First-principles data

Compound & Space group & Case & Functional & Remark & Result \\
\hline
monoclinic Bi$_2$Sb$_2$TeSe$_5$ & Pm & - & r²SCAN+rVV10 & - & volume 29.1 Å³/atom \\
Cu3In3Ga2P2S6 & P-42c & - & r²SCAN+rVV10 & - & bulk modulus 79 GPa \\
rhombohedral CrTiB$_4$ & R$\bar{3}$m & - & r2SCAN & - & shear modulus 249 GPa; Young's modulus 561 GPa \\
TiPt & P21/m & - & r2SCAN & the magnetic order is undecided & largest atomic moment 0.35 μB; magnetisation 0.00 T; size of the spin polarisation at Fermi level 0.00 %; lead of parallel spins over the best other order -2.9 meV per magnetic atom \\
trigonal AlCo$_2$Si$_2$ & P3m1 & double counting: fixed, bands: r2scan, kelvin: 600 & r²SCAN+DMFT at 600 K with a fixed double counting, paramagnetic & - & paramagnet's gap by DMFT 0.0 eV; mass enhancement by DMFT 1.17; electronic heat capacity coefficient γ by DMFT, per formula unit 3.3 mJ/(mol K²); paramagnet's largest lasting local moment along one axis by DMFT 0.06 μB; largest instantaneous local moment along one axis by DMFT 1.26 μB \\
monoclinic Zr$_4$Y$_2$O$_{11}$ & Cc & - & diffusion Monte Carlo on cohesion (with LDA's fixed nodes) & - & cohesive energy by diffusion Monte Carlo 7.56 eV per atom \\
Sr2RuO5 & P212121 & - & r2SCAN & - & calculated least direct gap 0.60 eV \\
orthorhombic Fe$_4$PbTeO$_9$ & Pmc2$_1$ & - & r²SCAN+U & - & net magnetic moment 0.00 μB/atom \\
tetragonal VMg$_4$O$_5$ & I4/m & - & r2SCAN & - & density 4.01 g/cm³; energy above competing phases 24 meV/atom; cohesive energy 5.38 eV/atom \\
hexagonal Mn$_3$TiScGe & P6$_3$mc & j: 0.88, double counting: fixed, bands: pbesol, kelvin: 600 & PBEsol+DMFT at 600 K with J = 0.88 eV and a fixed double counting & - & magnetic ions' share of the states at the poorer edge of the gap by DMFT, taken as 0 if there is no gap or a wide band sets it 0.00 % \\
orthorhombic CuYBaO$_3$ & Cmce & - & r²SCAN+rVV10 & - & density 5.68 g/cm³; energy above competing phases 53 meV/atom; cohesive energy 5.93 eV/atom \\
monoclinic Al$_3$AgO$_5$ & C2/m & - & r2SCAN & - & volume 9.9 Å³/atom \\